Computed values

We ran r2SCAN on cubic rocksalt (B1) Ga$_{0.75}$Sc$_{0.25}$N with 12.5% indium substitution on the cation sublattice (cell and ions relaxed to zero stress, single Ga$_{30}$Sc$_{12}$In$_6$N$_{48}$ SQS cell) (remark: not checked against measurements) and found that its a-axis lattice constant is 4.360 angstrom.

When wurtzite AlN doped with 8.33% In on the cation sites ((0001) epitaxial film, 0% biaxial strain, alloy modeled by one Al$_{44}$In$_4$N$_{48}$ SQS) is calculated with r2SCAN+rVV10 (remark: not checked against measurements), the a-axis lattice constant is 3.138 angstrom and the lattice parameter c is 5.036 angstrom.

When polar Pca2₁ ZrO$_2$ containing Zn on 6.25% of cation sites together with compensating O-site vacancies on 3.12% of O sites (cell and ions relaxed to zero stress, single Zr$_{30}$Zn$_2$O$_{62}$ SQS cell) is calculated with LDA (remark: not checked against measurements), the a-axis lattice constant is 5.184 angstrom, the b lattice parameter is 5.020 angstrom and the lattice parameter c is 5.047 angstrom.

We ran r2SCAN on La-doped, O-deficient Pca2_1 ZrO$_2$ with La on 6.25% of cation sites and O vacancies on 1.56% (charge-compensating) plus 1.56% (uncompensated) of the O sites (cell and ions relaxed to zero stress, single Zr$_{30}$La$_2$O$_{62}$ SQS cell) (remark: not checked against measurements) and found that its a-axis lattice constant is 5.310 angstrom, its b lattice parameter is 5.092 angstrom and its lattice parameter c is 5.138 angstrom.

When the perovskite phase of KTaO$_3$ (stress-free, space group Pm-3m, pseudocubic axes a ≤ b ≤ c) is calculated with PBEsol, the a-axis lattice constant is 3.987 angstrom, the b-axis lattice constant is 3.987 angstrom, the c is 3.987 angstrom and the V$_f$.u. is 63.36 Å^3.

When polar orthorhombic (Pca21) HfO2 with Ce on 9.38% of the cation sites (stress-free, one quasi-random Hf29Ce3O64 cell) is calculated with r2SCAN, the a-axis lattice constant is 5.278 angstrom, the b lattice parameter is 5.072 angstrom and the lattice parameter c is 5.106 angstrom.

We ran r2SCAN+rVV10 on perovskite DyAlO3 (stress-free, space group Pnma, pseudocubic axes a ≤ b ≤ c) and found that its a-axis lattice constant is 3.681 angstrom, its b-axis lattice constant is 3.699 angstrom, its c is 3.699 angstrom and its V$_f$.u. is 50.35 Å^3.

When TiO$_2$ in its rutile form ((110) film clamped to the lattice of SnO2, space group Ima2, the ideal rutile cell's axes a ≤ b) is calculated with PBEsol (remark: not checked against measurements), the a-axis lattice constant is 4.613 angstrom, the b-axis lattice constant is 4.613 angstrom, the c is 3.211 angstrom, the V$_f$.u. is 34.09 Å^3 and the maximum absolute deviation of the lattice angles α, β, γ from 90° is 3.9 °.